With r²SCAN, we obtain for CaNi3Se4 (space group Imm2) a volume per atom of 18.7 Å³ per atom. With r²SCAN, we obtain for tetragonal Ni3Pd5Ag (space group I4mm, tetragonal) a formation energy of -0.01 eV/atom. With r2SCAN+D4, we obtain for the (100) face of cubic Li2CdGe (space group Fm-3m, cubic) a surface energy σ of 0.83 J m-2. Calculations on monoclinic Ti2NbO5 (space group C2, monoclinic) with r2SCAN+U yield a volume per atom of 10.9 Å³ per atom. Calculations on CaAuSF (space group Cmme) with r²SCAN yield a modulus of rigidity of 29 GPa and a Young's modulus E of 78 GPa. With r²SCAN, we obtain for orthorhombic SrI2 (space group Pbca, orthorhombic) a compression modulus of 19 GPa. With HSE06, we obtain for MgScAlHfO6 (space group R3) a calculated minimum direct band gap of 6.86 eV. Calculations on monoclinic MgMo2O7 (space group C2, monoclinic) with HSE06 yield a calculated minimum direct band gap of 5.22 eV. With r2SCAN+rVV10, we obtain for monoclinic MoSbO5 (space group Pc, monoclinic) a mass density of 5.65 g/cm3, an E_hull (compound itself excluded from the hull) of 22 meV per atom and a cohesive energy per atom of 5.14 eV/atom. Calculations on rhombohedral NiAl2TiO6 (space group R3, rhombohedral) with r²SCAN yield a calculated minimum direct band gap of 2.82 eV. With r²SCAN, we obtain for orthorhombic Zr3CoC (space group Cmcm, orthorhombic) a mass density of 6.84 g/cm3, an E_hull (compound itself excluded from the hull) of 70 meV per atom, a cohesive energy per atom of 6.38 eV/atom and a total density of states (TDOS) at EF of 0.68 per eV per atom. With r²SCAN, we obtain for tetragonal Mg3Fe2H14 (space group P-4, tetragonal) a volume per atom of 7.0 Å³ per atom. Calculations on orthorhombic Rb3SmSb2 (space group Ibam, orthorhombic) (spin-restricted) with r2SCAN+rVV10 yield a mass density of 3.91 g/cm3. Calculations on trigonal Co5Al2Te3 (space group P-3m1, trigonal) with r2SCAN+rVV10 yield a volume per atom of 16.6 Å³ per atom. With r²SCAN, we obtain for the (103) surface of Na5LiB6O12 (space group C2) a surface energy σ of 0.37 J m-2. With r²SCAN, we obtain for the (0001) surface of MoRe7Fe4 (space group R3m) a surface energy σ of 2.42 J m-2.